Simulation summary

LAK on r²SCAN geometries run on amorphous In2O3, In atom (bonded to 5 O; 2.73 Å from the defect) at interstitial H (charge -1; as a hydroxyl; nearest metals In at 2.5 Å, In at 2.6 Å, In at 2.6 Å, In at 2.7 Å and In at 3.0 Å) (remark: such values missed their lab check, which had only other elements; a learned potential made the glass; it may ionize in a larger cell; metals trap two of the electrons, and in HSE06 such forms are almost never as stable as charge +1; includes a lasting rearrangement of the glass) finished: nuclear quadrupole interaction constant C_Q(¹¹⁵In) = -205 MHz
optB88-vdW on rev-vdW-DF2 geometries run on clean Cu(100) single-crystal surface, ordered monolayer of the thiol C11H25NS (R-SH → RS* + ½ H2, R = 11-aminoundecyl) (remark: this kind of calculation missed its lab check; without the metal adatoms that real thiolates bind) finished: packing density with the lowest energy per molecule among 3.94, 4.51 and 5.26 = 5.26 molecules/nm²
r²SCAN run on H-terminated Si(111) (one H per surface Si) after addition of 5.2 HF per nm², recoil ejection of F from the surface, 1.15 nm² slab at 0 K, outermost F launched along the outward normal, 1 bond to substrate Si (remark: Bader's method divides the host's own bonds unreliably) finished: mean partial charge from Bader analysis on the silicon attached to it before momentum transfer = 2.08 e
rev-vdW-DF2 run on Al(CH₃)₂Cl adsorbed on the mixed aluminum/iridium-terminated (110) face of IrAl already covered with 9.8 fluorine atoms per square nanometer, in-plane cell area 1.02 nm² (remark: this method missed its lab check on clean surfaces; the surface itself rearranges; the layer rearranges into a higher form than its reference, and a lower one may exist; an adsorbed state may be short-lived; it may split as it lands; the layer has a lower arrangement that the search missed; the search may have missed a lower arrangement of the layer; may include a further rebuilding of the surface) finished: E_ads (negative if bound) = -2.53 eV, coverage-induced change in adsorption energy from the clean surface (positive if weaker) = -0.60 eV
r²SCAN run on In-Ga-Zn oxide (amorphous, 3:1:1 metal atomic ratio), O atom (bonded to 2 In, 1 Ga and 1 Zn; to 1 In, 1 Ga and 1 Zn without the defect; 2.91 Å from the defect) at an O vacancy (charge 0; the missing O was bonded to 2 In and 2 Zn; nearest metals In at 1.6 Å, In at 1.8 Å, Zn at 2.3 Å, Zn at 2.5 Å and Zn at 3.2 Å) (remark: such values missed their lab check; a learned potential made the glass; includes a lasting rearrangement of the glass) finished: NQCC C_Q for ¹⁷O = 4.12 MHz, quadrupolar asymmetry parameter ηQ = 0.24
B2GP-PLYP-D3(BJ)//ωB97X-D3(BJ) run on gas-phase ion-pair formation e⁻ + TeH(NHtBu) → TeH⁻ + NHtBu⁺ (rearranged) + e⁻ (remark: not checked against measurements) finished: 0 K thermochemical limit for the reaction = 4.93 eV
r²SCAN run on As substituting for Ga near the interface of Al₂O₃ with the cation-terminated In₀.₅Ga₀.₅As(001) surface, 9.3 Å into the In0.5Ga0.5As from interface 2, the lower cation-terminated (001) face of In0.5Ga0.5As against Al2O3, at a site bonded to 4 As (remark: one site in one model; shallow levels aren't counted) finished: sole stable charge state within the In₀.₅Ga₀.₅As band gap = 1 e
binary-encounter-Bethe (BEB) theory on G0W0 levels//ωB97X-D3(BJ) run on gaseous BiI, name: bismuth monoiodide (remark: not checked against measurements) finished: total electron-impact ionization cross section at 10 eV = 0.752 Å², total electron-impact ionization cross section at 12 eV = 2.43 Å², total electron-impact ionization cross section at 15 eV = 4.83 Å², total electron-impact ionization cross section at 20 eV = 7.55 Å², total electron-impact ionization cross section at 30 eV = 10.4 Å², total electron-impact ionization cross section at 50 eV = 11.4 Å²